{"formula": "Al7Au3Dy", "sg": "R-3c, rhombohedral", "xc": "r²SCAN", "remark": "metallic, and in good metals electrons carry most of the heat", "Pugh's ductility index (B/G)": 1.63, "speed of sound (longitudinal) [km s⁻¹]": 5.10, "sound velocity vT (shear mode) [km s⁻¹]": 2.96, "mean sound velocity vm [km s⁻¹]": 3.29, "Debye temperature TD [K]": 375, "κL,min [W/(m K)]": 0.90}
{"formula": "Hf2N2S", "sg": "P-3m1", "xc": "r²SCAN", "Pugh's ductility index (B/G)": 2.02, "speed of sound (longitudinal) [km s⁻¹]": 5.51, "sound velocity vT (shear mode) [km s⁻¹]": 3.01, "mean sound velocity vm [km s⁻¹]": 3.36, "Debye temperature TD [K]": 413, "κL,min [W/(m K)]": 1.1}
{"formula": "BiIrSe", "sg": "P213", "xc": "r²SCAN", "Pugh's ductility index (B/G)": 1.68, "speed of sound (longitudinal) [km s⁻¹]": 4.29, "sound velocity vT (shear mode) [km s⁻¹]": 2.47, "mean sound velocity vm [km s⁻¹]": 2.75, "Debye temperature TD [K]": 295, "κL,min [W/(m K)]": 0.67}
{"formula": "Ga2Sc6CO", "sg": "P4/mmm, tetragonal", "xc": "r²SCAN", "remark": "metallic, and in good metals electrons carry most of the heat", "Pugh's ductility index (B/G)": 1.26, "speed of sound (longitudinal) [km s⁻¹]": 7.26, "sound velocity vT (shear mode) [km s⁻¹]": 4.51, "mean sound velocity vm [km s⁻¹]": 4.97, "Debye temperature TD [K]": 575, "κL,min [W/(m K)]": 1.4}
{"formula": "CrMoNb2", "sg": "P4/mmm, tetragonal", "xc": "r²SCAN", "remark": "metallic, and in good metals electrons carry most of the heat", "Pugh's ductility index (B/G)": 2.77, "speed of sound (longitudinal) [km s⁻¹]": 5.46, "sound velocity vT (shear mode) [km s⁻¹]": 2.69, "mean sound velocity vm [km s⁻¹]": 3.02, "Debye temperature TD [K]": 358, "κL,min [W/(m K)]": 0.95}
{"formula": "Ga2ZnAg2Mg4", "sg": "P-1, triclinic", "xc": "r²SCAN", "remark": "metallic, and in good metals electrons carry most of the heat", "Pugh's ductility index (B/G)": 2.22, "speed of sound (longitudinal) [km s⁻¹]": 4.31, "sound velocity vT (shear mode) [km s⁻¹]": 2.29, "mean sound velocity vm [km s⁻¹]": 2.56, "Debye temperature TD [K]": 288, "κL,min [W/(m K)]": 0.71}
{"formula": "Mg2AlO2(BO3)", "sg": "Pbam", "xc": "r²SCAN", "Pugh's ductility index (B/G)": 1.78, "speed of sound (longitudinal) [km s⁻¹]": 9.62, "sound velocity vT (shear mode) [km s⁻¹]": 5.46, "mean sound velocity vm [km s⁻¹]": 6.07, "Debye temperature TD [K]": 871, "κL,min [W/(m K)]": 2.7}
{"formula": "Sn2BiAs", "sg": "R-3m", "xc": "r²SCAN+rVV10", "remark": "metallic, and in good metals electrons carry most of the heat", "Pugh's ductility index (B/G)": 2.55, "speed of sound (longitudinal) [km s⁻¹]": 3.45, "sound velocity vT (shear mode) [km s⁻¹]": 1.75, "mean sound velocity vm [km s⁻¹]": 1.96, "Debye temperature TD [K]": 195, "κL,min [W/(m K)]": 0.43}
{"formula": "AlMn8NbHf2", "sg": "P3m1, trigonal", "xc": "r²SCAN", "remark": "metallic, and in good metals electrons carry most of the heat", "Pugh's ductility index (B/G)": 1.09, "speed of sound (longitudinal) [km s⁻¹]": 4.78, "sound velocity vT (shear mode) [km s⁻¹]": 3.07, "mean sound velocity vm [km s⁻¹]": 3.38, "Debye temperature TD [K]": 408, "κL,min [W/(m K)]": 1.0}
{"formula": "Mn6SiB2", "sg": "Immm, orthorhombic", "xc": "r²SCAN", "remark": "metallic, and in good metals electrons carry most of the heat", "Pugh's ductility index (B/G)": 1.23, "speed of sound (longitudinal) [km s⁻¹]": 6.74, "sound velocity vT (shear mode) [km s⁻¹]": 4.21, "mean sound velocity vm [km s⁻¹]": 4.64, "Debye temperature TD [K]": 632, "κL,min [W/(m K)]": 1.8}
{"formula": "FeSn2O2Cl2", "sg": "C2/m", "xc": "r²SCAN+U+rVV10", "Pugh's ductility index (B/G)": 1.76, "speed of sound (longitudinal) [km s⁻¹]": 3.50, "sound velocity vT (shear mode) [km s⁻¹]": 1.99, "mean sound velocity vm [km s⁻¹]": 2.21, "Debye temperature TD [K]": 245, "κL,min [W/(m K)]": 0.58}
{"formula": "Rh2Sc7S2", "sg": "Imm2, orthorhombic", "xc": "r²SCAN", "remark": "metallic, and in good metals electrons carry most of the heat", "Pugh's ductility index (B/G)": 2.10, "speed of sound (longitudinal) [km s⁻¹]": 5.76, "sound velocity vT (shear mode) [km s⁻¹]": 3.11, "mean sound velocity vm [km s⁻¹]": 3.47, "Debye temperature TD [K]": 385, "κL,min [W/(m K)]": 0.93}